We ran r2SCAN+U on Mn2SiO6 (Pbcn, No. 60) and found that its theoretical density is 5.00 g/cc and its decomposition energy ΔEd (compound minus competing phases) is 87 meV/atom. We ran r2SCAN+rVV10 on ordered NiTe0.5S0.5 (P-6m2, No. 187) and found that its theoretical density is 6.96 g/cc, its decomposition energy ΔEd (compound minus competing phases) is 139 meV/atom, its cohesive energy per atom is 4.08 eV/atom and its density of states at the Fermi level is 0.11 per eV per atom. We ran r2SCAN+U+rVV10 on FeTa2WO6F6 (R-3, No. 148) and found that its theoretical density is 6.19 g/cc. When Cu3TaO4 (C2/c) is calculated with DFT-r2SCAN, the theoretical density is 6.96 g/cc, the decomposition energy ΔEd (compound minus competing phases) is 43 meV/atom and the cohesive energy per atom is 5.47 eV/atom. We ran DFT-r2SCAN on Mn2GaN (manganese gallium nitride) (P6_3/mmc, No. 194) and found that its theoretical density is 6.71 g/cc, its decomposition energy ΔEd (compound minus competing phases) is 35 meV/atom, its cohesive energy per atom is 3.94 eV/atom and its density of states at the Fermi level is 0.43 per eV per atom. In experiments on CaF2 (Fm-3m), the density is 3.18 g/cm³ (natural) and the cohesive energy is 1548 kJ/mol. When CaF2 (calcium difluoride) (C2/m, No. 12) is calculated with DFT-r2SCAN, the theoretical density is 2.60 g/cc, the decomposition energy ΔEd (compound minus competing phases) is 97 meV/atom and the cohesive energy per atom is 5.43 eV/atom. We ran DFT-r2SCAN on ZrW4B5 (zirconium tungsten boride) (Cmcm, No. 63) and found that its theoretical density is 13.52 g/cc, its decomposition energy ΔEd (compound minus competing phases) is 83 meV/atom, its cohesive energy per atom is 7.31 eV/atom and its density of states at the Fermi level is 0.31 per eV per atom. When PdHf2O6 (palladium hafnium oxide) (P321, No. 150) is calculated with DFT-r2SCAN, the theoretical density is 8.73 g/cc, the decomposition energy ΔEd (compound minus competing phases) is 48 meV/atom and the cohesive energy per atom is 6.40 eV/atom. When PdHfF6 (palladium hafnium fluoride) (R-3, No. 148) is calculated with DFT-r2SCAN, the theoretical density is 5.45 g/cc, the decomposition energy ΔEd (compound minus competing phases) is 36 meV/atom and the cohesive energy per atom is 5.01 eV/atom. In the lab, Zn2SiO4 (willemite, R-3) shows a density of 4 g/cm³ (specific gravity). When zinc orthosilicate phase II is calculated with DFT-PBEsol, the theoretical density is 4.67 g/cc and the decomposition energy ΔEd (compound minus competing phases) is 15 meV/atom. When YZn3GaBi4 (P21/c) is calculated with r2SCAN+rVV10, the theoretical density is 8.61 g/cc, the decomposition energy ΔEd (compound minus competing phases) is 63 meV/atom, the cohesive energy per atom is 2.74 eV/atom and the density of states at the Fermi level is 0.26 per eV per atom. We ran r2SCAN+U on ZnMnO2 (zinc manganese oxide) (R-3m, No. 166) and found that its theoretical density is 6.12 g/cc and its decomposition energy ΔEd (compound minus competing phases) is 61 meV/atom. When CaGaAlSe4 (calcium gallium aluminum selenide) (P4/nbm, No. 125) is calculated with r2SCAN+rVV10, the theoretical density is 4.34 g/cc, the decomposition energy ΔEd (compound minus competing phases) is 13 meV/atom and the cohesive energy per atom is 4.10 eV/atom. We ran r2SCAN+U on ZnFeO2 (zinc iron oxide) (Pca2_1, No. 29) and found that its theoretical density is 5.24 g/cc and its decomposition energy ΔEd (compound minus competing phases) is 43 meV/atom. We ran DFT-r2SCAN on CoZn2Si (cobalt zinc silicide) (P4/nmm, No. 129) and found that its theoretical density is 6.54 g/cc, its decomposition energy ΔEd (compound minus competing phases) is 174 meV/atom, its cohesive energy per atom is 3.15 eV/atom and its density of states at the Fermi level is 0.42 per eV per atom. We ran DFT-r2SCAN on Zr3MnCo2O (Fd-3m) and found that its theoretical density is 7.50 g/cc, its decomposition energy ΔEd (compound minus competing phases) is 46 meV/atom, its cohesive energy per atom is 5.64 eV/atom and its density of states at the Fermi level is 0.56 per eV per atom. When NiCoIr2O6 (nickel cobalt iridium oxide) (I4_1/amd, No. 141) is calculated with r2SCAN+U, the theoretical density is 8.55 g/cc, the decomposition energy ΔEd (compound minus competing phases) is 175 meV/atom and the density of states at the Fermi level is 0.22 per eV per atom. When MoNi4P (molybdenum nickel phosphide) (Pm, No. 6) is calculated with DFT-r2SCAN, the theoretical density is 8.78 g/cc, the decomposition energy ΔEd (compound minus competing phases) is 29 meV/atom, the cohesive energy per atom is 4.89 eV/atom and the density of states at the Fermi level is 0.67 per eV per atom. We ran DFT-r2SCAN on Ba2As (I-42d) and found that its theoretical density is 4.61 g/cc, its cohesive energy per atom is 3.43 eV/atom and its density of states at the Fermi level is 0.163 per eV per atom. We ran r2SCAN+rVV10 on CoFeSe3 (C2/m) and found that its theoretical density is 6.29 g/cc, its decomposition energy ΔEd (compound minus competing phases) is 47 meV/atom, its cohesive energy per atom is 3.93 eV/atom and its density of states at the Fermi level is 0.26 per eV per atom. When intermetallic MnNi2Bi (C2/m, No. 12) is calculated with r2SCAN+rVV10, the theoretical density is 9.03 g/cc, the decomposition energy ΔEd (compound minus competing phases) is 62 meV/atom, the cohesive energy per atom is 4.07 eV/atom and the density of states at the Fermi level is 0.45 per eV per atom. We ran DFT-r2SCAN on Be3As2 (beryllium arsenide) (Ia-3, No. 206) and found that its theoretical density is 3.95 g/cc, its decomposition energy ΔEd (compound minus competing phases) is 41 meV/atom and its cohesive energy per atom is 3.57 eV/atom. Experiment gives Zr5Ge3 (Mn5Si3 type, P63/mcm) a density of 7.29 g/cm³ (x-ray density). We ran DFT-r2SCAN on Zr5Ge3 (I4/mcm) and found that its theoretical density is 7.07 g/cc, its decomposition energy ΔEd (compound minus competing phases) is 62 meV/atom, its cohesive energy per atom is 5.82 eV/atom and its density of states at the Fermi level is 0.89 per eV per atom. We ran DFT-r2SCAN on LuGaO (lutetium gallium oxide) (Cmcm, No. 63) and found that its theoretical density is 8.42 g/cc, its decomposition energy ΔEd (compound minus competing phases) is 157 meV/atom, its cohesive energy per atom is 5.55 eV/atom and its density of states at the Fermi level is 0.17 per eV per atom.